First-principles data

compound & symmetry & system & functional & remark & result \\
\hline
SiO2(101) (α-cristobalite, 4.9 single silanols/nm²) & - & band of the Si-O stretch of OH bonded to Si (mixed with the motion of the slab's own bonds; bend of OH bonded to Si; 7 modes per cell) at the reacting site after the step O-H* + RuCpEt(CO)2 → O-Ru(C5H5)(CO)2* + C2H6, 1.6 nm² surface cell & r2SCAN+rVV10 & such values missed their lab check in r2SCAN+rVV10; the product may have lower forms & intensity-weighted harmonic frequency ΣI_iω_i/ΣI_i 923 cm-1; ν̃_harm with H replaced by ²H 893 cm-1 \\
Cl-passivated Si(001)-2×1 & - & band of the symmetric Si-Cl stretch of Cl bonded to Si (mixed with the Si-Si stretch of Si bonded to three Cl and Si; motion of the slab's own bonds; one mode per cell) at the reacting site after the step SiCl2(g) + Cl* → SiCl3* (at a surface Si atom), 2.4 nm² surface cell & rev-vdW-DF2 & the product may have lower forms; less sure, as it couples to atoms that were held & harmonic frequency ω 381 cm-1 \\
p(2×2)-O on Ru(0001) at a quarter monolayer in hcp hollows & - & band of the skeletal bend at W bonded to five F and O (mixed with the Ru-F stretch of F bonded to Ru and W; one mode per cell) at the reacting site after the step WF6 → WF5* + F*, 1.0 nm² surface cell & rev-vdW-DF2 & such values missed their lab check in r2SCAN+rVV10; the product may have lower forms & harmonic frequency ω 341 cm-1 \\
H-terminated 4H-SiC(0001) (one H per surface Si atom) & - & band of the umbrella of CH3 bonded to N (mixed with the antisymmetric deformation of CH3 bonded to N; 6 modes per cell) at the reacting site after the step Si-H* + Hf(NMe2)4 → Si-Hf(NMe2)3* + HNMe2, 1.0 nm² surface cell & DFT (PBEsol) & the product may have lower forms & intensity-weighted harmonic frequency ΣI_iω_i/ΣI_i 1374 cm-1 \\
monoclinic HfO2 & P21/c & Si on Hf's site next to a vacancy of Hf, charge -3, C1 symmetry, local vibrational mode: the 2nd highest of 3, mainly a stretch of O-Si & r2SCAN meta-GGA & its lab check passed, but had no case like this & harmonic frequency ω 1018 cm-1; ω_harm (defect ²⁸Si → ³⁰Si) 1011 cm-1; ω_harm (¹⁶O→¹⁸O, one O at 1.59 Å from defect Si) 983 cm-1 \\
amorphous InGaZnO4 with 6.9 OH/nm² & - & band of the bend of OH bonded to Ga and In (mixed with the Si-O stretch of O bonded to Ga and Si; the higher in wavenumber of 2 such; one mode per cell) at the reacting site after the step O-SiH2(NHtBu)* + H2O → O-SiH2(OH)* + tBuNH2 (earlier: SiH2(NHtBu)2 binds at O-H and loses NHtBu as tBuNH2), 1.2 nm² surface cell & rev-vdW-DF2 & such values missed their lab check in r2SCAN+rVV10; one small patch, and a learned potential made the glass; the product may have lower forms & harmonic frequency ω 959 cm-1 \\
otherwise clean Si0.75Ge0.25(001)-2×1 & - & band of the Si-Cl stretch of Cl bonded to Si (one mode per cell) at the reacting site before the step Cl* + H* → HCl(g) (at neighbouring atoms of two dimers in one row (Si-Cl and Si-H)), 2.4 nm² surface cell & DFT (PBEsol) & - & harmonic frequency ω 495 cm-1 \\
beta-silicon nitride & - & oxygen–phosphorus complex (O_i–P_Si), charge 0, Cs symmetry, local vibrational mode: the 2nd highest of 3, mostly of atoms other than the defect's P and O, in a phonon gap & r2SCAN meta-GGA & its lab check passed, but had no case like this & harmonic frequency ω 831 cm-1 \\
clean (111) surface of rhodium & - & band of the umbrella of CH3 bonded to Al (one mode per cell) at the reacting site before the step Cl* + AlMe2* → AlMe2Cl (earlier: AlMe2Cl monomer dissociates at its bond to Cl), 1.0 nm² surface cell & rev-vdW-DF2 & such values missed their lab check in r2SCAN+rVV10 & harmonic frequency ω 1160 cm-1 \\
cubic diamond (carbon) & - & hydrogen–sulfur complex (H_i–S_C), charge 0, Cs symmetry, local vibrational mode: the 2nd highest of 3, a bend or wag of H across its bond to S & HSE06 at r2SCAN's lattice & - & harmonic frequency ω 2038 cm-1 \\
clean (111) surface of iridium & - & band of the antisymmetric deformation of CH3 bonded to Ir (2 modes per cell) at the reacting site before the step Me* → CH2* + H* (earlier: Me is adsorbed alone), 1.0 nm² surface cell & DFT (PBEsol) & such values missed their lab check in r2SCAN+rVV10 & intensity-weighted harmonic frequency ΣI_iω_i/ΣI_i 1352 cm-1 \\
cubic cadmium telluride & - & phosphorus–phosphorus complex (PTe–PTe), charge +2, C1 symmetry, local vibrational mode: the 5th highest of 7 found about its light atoms & r2SCAN meta-GGA & - & harmonic frequency ω 249 cm-1 \\
Y2O3(111) (bixbyite, hydroxylated, 3.1 bridging OH/nm²) & - & band of the umbrella of CH3 bonded to Si (3 modes per cell) at the reacting site after the step O-H* + SiMe3(NMe2) → O-SiMe3* + HNMe2, 1.9 nm² surface cell & r2SCAN+rVV10 & such values missed their lab check in r2SCAN+rVV10; the product may have lower forms & intensity-weighted harmonic frequency ΣI_iω_i/ΣI_i 1255 cm-1; ν̃_harm with H replaced by ²H 996 cm-1 \\
sapphire (aluminum oxide) & - & silicon–carbon complex (SiAl–CAl), charge -1, C1 symmetry, local vibrational mode: the highest of 5 & PBEsol at r2SCAN's lattice & its lab check passed, but had no case like this & harmonic frequency ω 1145 cm-1 \\
wurtzite GaN & P63mc & S on N's site next to a vacancy of N, charge +1, C1 symmetry, local vibrational mode: the 3rd highest of 3, in a phonon gap & RPBE at r2SCAN's lattice & its lab check passed, but had no case like this & harmonic frequency ω 364 cm-1 \\
cubic zinc telluride (ZnTe) & F-43m & vacancy–nitrogen complex (VTe–NTe), charge +1, Cs symmetry, local vibrational mode: the 6th highest of 6 found about its light atoms, mostly of atoms other than the defect's N, in a phonon gap & r2SCAN meta-GGA & its lab check passed, but had no case like this; the structure may be metastable in r2SCAN; further local modes may be missing & harmonic frequency ω 148 cm-1; harmonic wavenumber after ¹⁴N → ¹⁵N isotopic substitution at the defect N atom 148 cm-1 \\
bare Co(0001) & - & band of the Mo-O stretch of O bonded to two Co and Mo (one mode per cell) at the reacting site after the step MoO2Cl2 → MoO2Cl* + Cl*, 0.8 nm² cell & rev-vdW-DF2 & such values missed their lab check in r2SCAN+rVV10; the product may have lower forms & harmonic frequency ω 657 cm-1 \\
(10-10) surface of AlN with one NH2 group bonded to each outermost aluminum and one hydrogen atom to each outermost nitrogen & - & band of the bend of NH bonded to Al and Hf (mixed with the antisymmetric Hf-N stretch of NH2 bonded to Hf; the lower in wavenumber of 2 such; one mode per cell) at the reacting site after the step N-H* + N-Hf(NH2)3* → (N)2Hf(NH2)2* + NH3 (earlier: HfCl4 binds at N-H and loses Cl as HCl, then NH3 replaces the grafted group's Cl with NH2, releasing HCl (three times)), 0.9 nm² surface cell & DFT (PBEsol) & the product may have lower forms & harmonic frequency ω 551 cm-1 \\
monoclinic zirconium dioxide & P2_1/c & silicon–gallium complex (SiZr–GaZr), charge -1, C1 symmetry, local vibrational mode: the 2nd highest of 3 & HSE06 at r2SCAN's lattice & its lab check passed, but had no case like this & harmonic frequency ω 885 cm-1 \\
alpha-quartz germania & - & hydrogen–hydrogen complex (H_i–H_i), charge 0, C2 symmetry, local vibrational mode: the 3rd highest of 5, a rattling of H2 mixed with its rotation, which is far from harmonic, in a phonon gap & PBEsol at r2SCAN's lattice & its lab check passed, but had no case like this & harmonic frequency ω 697 cm-1 \\